We ran DD-PBE0 on HSE06 geometries on an As-on-Zn substitution (AsZn) in zincite (ZnO) (charge +2, spin 1/2, about C3v symmetry, nucleus: Zn with 4 O at 1.96 to 2.03 Å, 5.13 Å from the atom with the most spin) (remark: this charge is never the stable one) and found that its quadrupole coupling eQVzz/h of ⁶⁷Zn is 10.5 MHz and its net spin on the atom (in its Voronoi cell) is 0.002 electrons.